Q: What does r2SCAN+rVV10 give for CdSb-type zinc monoantimonide (uniaxially strained by +2% along [100])?
A: The E_strained − E_unstrained is 2.427 meV/atom and the axial stress under uniaxial loading (tensile positive) is 1.589 GPa.

Task: estimate the r2SCAN meta-GGA result for thorium germanate (ThGeO4) (I4_1/a, #88) (biaxial ε_∥ = +0.75%, (001) plane).
Answer: E_strained − E_unstrained 1.389 meV/atom and ⟨σ_∥⟩ (tension positive) 2.318 GPa

Q: What does MACE-MPA-0 (machine-learned potential) give for Ga7P6As (Imm2, #44) (uniaxially strained by +2% along [100])?
A: The E_strained − E_unstrained is 2.843 meV/atom and the axial stress under uniaxial loading (tensile positive) is 2.122 GPa.

Q: What does MACE-MPA-0 (machine-learned potential) give for RhCo (R-3m, #166) (biaxial ε_∥ = -2%, (11-20) plane)?
A: The E_strained − E_unstrained is 15.11 meV/atom and the ⟨σ_∥⟩ (tension positive) is -9.627 GPa.

Q: What does DFT-LDA give for chalcopyrite copper indium diselenide (I-42d, #122) ([100]–[001] shear strain: +0.75%)?
A: The E_strained − E_unstrained is 0.125 meV/atom and the tangential stress is 0.220 GPa.

Task: estimate the MACE-MPA-0 (machine-learned potential) result for Cu2InAlO4 (P-3m1, #164) ([0001] axis strained by -1.5%, remaining dimensions unchanged).
Answer: E_strained − E_unstrained 3.421 meV/atom and axial stress under uniaxial loading (tensile positive) -6.103 GPa

Q: What does CHGNet 0.3.0+D3(BJ) (machine-learned potential) give for LaBiAl2O6 (R32) (-1.5% biaxial strain in the (0001) plane)?
A: The E_strained − E_unstrained is 4.446 meV/atom and the ⟨σ_∥⟩ (tension positive) is -4.429 GPa.

Q: What does DFT (PBEsol) give for YScInN3 (Imm2, #44) (biaxial ε_∥ = -1.6%, (001) plane)?
A: The E_strained − E_unstrained is 8.539 meV/atom and the ⟨σ_∥⟩ (tension positive) is -6.493 GPa.